{"compound": "Zr2MoN3", "space_group": "P-3m1, trigonal", "system": "same cell size and shape as HfZr2N3", "method": "DFT-LDA", "density of states within about 0.2 eV of the Fermi level [states/eV per atom]": 0.516}
{"compound": "SnSeTe", "space_group": "P-3m1", "method": "GGA-PBE", "density of states within about 0.2 eV of the Fermi level [states/eV per atom]": 0.526}
{"compound": "In3Au2Pd", "space_group": "R3m, rhombohedral", "system": "at 8 gigapascals", "method": "r2SCAN meta-GGA", "density of states within about 0.2 eV of the Fermi level [states/eV per atom]": 0.346}
{"compound": "cesium monoantimonide", "space_group": "F-43m, cubic", "method": "r2SCAN meta-GGA", "density of states within about 0.2 eV of the Fermi level [states/eV per atom]": 5.350, "mean Fermi velocity [10⁵ m/s]": 0.625, "energy relative to the P212121 structure [meV/atom]": 1282}
{"compound": "rock-salt TiC", "space_group": "Fm-3m", "method": "GGA-PBEsol", "density of states within about 0.2 eV of the Fermi level [states/eV per atom]": 0.150, "mean Fermi velocity [10⁵ m/s]": 5.642, "shear modulus (Hill average) [GPa]": 190.1, "Young's modulus (Hill average) [GPa]": 462.1, "elastic constant C11 [GPa]": 564.6, "elastic constant C12 [GPa]": 123.7, "experimental value": "shear modulus = 193.1 GPa, Young's modulus = 460 GPa (cubic), C11 = 500 GPa (cubic, single crystal, 298 K), C12 = 113 GPa (cubic, single crystal, 298 K)"}
{"compound": "Al6TaNb", "space_group": "C2/m, monoclinic", "system": "ε_biax = +2% in the (001) plane", "method": "GGA-PBEsol", "density of states within about 0.2 eV of the Fermi level [states/eV per atom]": 0.145, "energy relative to the unstrained cell [meV/atom]": 10.80, "mean in-plane stress, positive in tension [GPa]": 5.385}
{"compound": "Cu2Ir", "space_group": "P-3m1, trigonal", "system": "ε_biax = -1.5% in the (0001) plane", "method": "SCAN", "density of states within about 0.2 eV of the Fermi level [states/eV per atom]": 0.618}
{"compound": "InNi2Sb", "space_group": "Pmn2_1, orthorhombic", "method": "GGA-PBEsol", "density of states within about 0.2 eV of the Fermi level [states/eV per atom]": 0.378}
{"compound": "TiZr2HfN4", "space_group": "P4mm, tetragonal", "method": "BLYP", "density of states within about 0.2 eV of the Fermi level [states/eV per atom]": 0.388}
{"compound": "ReMoSe3S", "system": "nanosheet, uniaxial strain εxx = +1.2%, x ∥ shortest lattice vector", "method": "GGA-PBEsol", "density of states within about 0.2 eV of the Fermi level [states/eV per atom]": 0.494, "energy relative to the unstrained cell [meV/atom]": 1.393, "uniaxial stress, positive in tension [N/m]": 1.104}
{"compound": "WNbS2Se2", "space_group": "P3m1, trigonal", "system": "ε_biax = -1.6% in the (0001) plane", "method": "MS2", "density of states within about 0.2 eV of the Fermi level [states/eV per atom]": 0.443}
{"compound": "Hf2Ti3N5", "space_group": "R-3m", "system": "+2% biaxial strain in the (0001) plane", "method": "PW91", "density of states within about 0.2 eV of the Fermi level [states/eV per atom]": 0.403}
{"compound": "GeSn2C3", "space_group": "P3m1, trigonal", "method": "GGA-PBE", "density of states within about 0.2 eV of the Fermi level [states/eV per atom]": 0.203}
{"compound": "Hf6BSn2", "space_group": "P-62m, hexagonal", "system": "same cell size and shape as Ti6BSn2", "method": "LAK", "density of states within about 0.2 eV of the Fermi level [states/eV per atom]": 0.360}
{"compound": "Al7SrBaGe", "space_group": "P4mm, tetragonal", "system": "ε_biax = +2% in the (001) plane", "method": "PW91", "density of states within about 0.2 eV of the Fermi level [states/eV per atom]": 0.338}
{"compound": "SnRuBa2O6", "space_group": "P4/mmm, tetragonal", "system": "ε_[100] = -2%, uniaxial", "method": "revTPSS", "density of states within about 0.2 eV of the Fermi level [states/eV per atom]": 0.257, "spin polarisation near the Fermi level [%]": -77.63, "largest spin moment on one atom [μB]": 1.452}